First-principles data

formula  space group  system  functional  average DOS within approximately ±0.2 eV of the Fermi level [states/eV per atom]
Y2Ni3Cu  P63/mmc  (10-10) surface, 4.4 Å film  PBEsol  0.946
IrMg3Ca2 (10-10) surface  P63/mmc, No. 194  15.3 Å thin film  PBEsol  0.644